{"formula": "rhombohedral Sc2YAlO6", "sg": "R-3", "xc": "DFT (LDA)", "formation energy [eV per atom]": -3.67}
{"formula": "rhombohedral Ta2W4Ti", "sg": "R-3m", "xc": "DFT (PBEsol)", "formation energy [eV per atom]": -0.05}
{"formula": "Mo6RhNi", "sg": "Pm-3", "xc": "MACE-MPA-0 (machine-learned potential)", "formation energy [eV per atom]": 0.00}
{"formula": "YTa2Rh3", "sg": "P4/mmm", "xc": "r2SCAN+SOC", "formation energy [eV per atom]": -0.54}